With B3LYP-D4/C-PCM, we obtain for the first intermediate in the aqueous cleavage of the In-As bond of In(OH)2(H2O)-AsH2 (a cluster model of InAs) by HF2⁻ (3 further explicit waters, etchant at 1 mol/L, a path on which the metal first binds the new group; at this point: with the bond whole and a new group other than water on the metal) an angle between the new bond and the bond to the leaving group of 105 degrees.